Calculated properties

Q: What does r²SCAN+rVV10 give for MgY6Te8 (Fm-3m)?
A: The mean Bader atomic volume of yttrium is 16.9 Å^3, the mean Bader atomic volume of magnesium is 6.9 Å^3 and the mean Bader atomic volume of tellurium is 43.6 Å^3.

Q: What does DFT-r2SCAN give for LaPd3Sb2 (C2/m)?
A: The worst-axis ρ0λ is 49.6 ×10⁻¹⁶ Ω m².

Task: estimate the r²SCAN+rVV10 result for Rb2UNpSe6 (Fm-3m).
Answer: 300 K effective density of valence-band states NV 1.2e+20 cm⁻³, energy separation to the next valence band of the same spin 0.00 eV and magnitude of the VBM offset between spin channels 0.15 eV

Q: What does DFT-r2SCAN give for Zn3NbTi2 (P4/mmm)?
A: The R(450 nm) is 53 %, the R(550 nm) is 50 %, the R(633 nm) is 51 % and the R(650 nm) is 51 %.

Task: estimate the DFT-r2SCAN result for ordered GeSe0.2S0.8 (C2/m).
Answer: average QTAIM charge of Ge 0.85 e, average QTAIM charge of Se -0.73 e and average QTAIM charge of S -0.89 e

Q: What does r²SCAN+rVV10 give for SnNa2K3P3 (Cmce)?
A: The energy offset between the first and second valence bands is 0.00 eV.

Q: What does DFT-r2SCAN give for PdAgTl2F6 (I4/m)?
A: The absolute local spin moment on Pd including SOC is 0.81 μB and the spin contribution to the total magnetic moment with SOC is 1.00 μB per formula unit.

Task: estimate the r²SCAN+rVV10 result for HfBeRb2Se4 (Fddd).
Answer: average electron effective mass 1.10 mₑ

Task: estimate the DFT-r2SCAN result for ZnCu3Zr8 (P4/mmm).
Answer: E_f -0.14 eV per atom

Task: estimate the DFT-r2SCAN result for Rb3NbF6 (P-1).
Answer: energy separation to the next valence band of the same spin 0.00 eV

Q: What does r²SCAN+rVV10 give for Zr6FeLaCsCl18 (P-31c)?
A: The 5p orbital population per Cs atom (occupied states) is 6.0, the occupied Cs 5p band center relative to the valence band maximum is -8.62 eV, the 5d orbital population per La atom (occupied states) is 1.5, the 4f orbital population per La atom (occupied states) is 0.2, the occupied La 4f band center relative to the valence band maximum is -3.45 eV and the 3d orbital population per Fe atom (occupied states) is 6.8.

Task: estimate the DFT-r2SCAN result for copper indium disulfide (P3m1).
Answer: R(450 nm) 29 %, R(550 nm) 29 %, R(633 nm) 26 % and R(650 nm) 26 %